DFT results

InFeSc<sub>2</sub> (P4/mmm) | DFT (r2SCAN) | DOS near E<sub>F</sub> (about ±0.2 eV) 0.339 states/eV per atom | mean Fermi velocity ⟨v<sub>F</sub>⟩ 4.885 10⁵ m/s
Nb2Ru3 (I4/mmm) | DFT (r2SCAN) | DOS near E<sub>F</sub> (about ±0.2 eV) 0.703 states/eV per atom
In<sub>2</sub>Er<sub>6</sub>N (Fm-3m), cell parameters taken from La<sub>6</sub>In<sub>2</sub>N | DFT (PBEsol) (remark: doubtful) | DOS near E<sub>F</sub> (about ±0.2 eV) 4.250 states/eV per atom
ZnSn<sub>2</sub>PbTe<sub>4</sub> (P4mm) | DFT-LDA | DOS near E<sub>F</sub> (about ±0.2 eV) 0.200 states/eV per atom
VNbCo6 (P-6m2), on the lattice of VCrCo6 | r²SCAN-L | DOS near E<sub>F</sub> (about ±0.2 eV) 0.777 states/eV per atom
Ga<sub>3</sub>Hf<sub>2</sub> (Cmcm) | SOGGA | DOS near E<sub>F</sub> (about ±0.2 eV) 0.351 states/eV per atom
Nb<sub>2</sub>PdS<sub>6</sub> (C2/m), biaxially strained by +1.2% in the (010) plane | DFT (r2SCAN) | DOS near E<sub>F</sub> (about ±0.2 eV) 0.147 states/eV per atom
Mn4FePtNi4 (P4mm) | PBEsol+SOC | DOS near E<sub>F</sub> (about ±0.2 eV) 0.882 states/eV per atom | largest single-site spin moment (m<sub>max</sub>) 3.433 μ_B | magnitude of the largest atomic orbital magnetic moment 0.074 μ_B
Sn<sub>2</sub>PdPt<sub>3</sub>Y<sub>2</sub> (P3m1) | rev-vdW-DF2 | DOS near E<sub>F</sub> (about ±0.2 eV) 0.449 states/eV per atom
fcc Au, uniaxial strain ∥ [110]: +2.4% | DFT-LDA | DOS near E<sub>F</sub> (about ±0.2 eV) 0.282 states/eV per atom | mean Fermi velocity ⟨v<sub>F</sub>⟩ 13.48 10⁵ m/s
AlMnSc (Imma) | BEEF-vdW | DOS near E<sub>F</sub> (about ±0.2 eV) 0.922 states/eV per atom | largest single-site spin moment (m<sub>max</sub>) 2.042 μ_B
ScLuSi<sub>2</sub> (Amm2) | r²SCAN+D3(BJ) | DOS near E<sub>F</sub> (about ±0.2 eV) 0.451 states/eV per atom | mean Fermi velocity ⟨v<sub>F</sub>⟩ 5.002 10⁵ m/s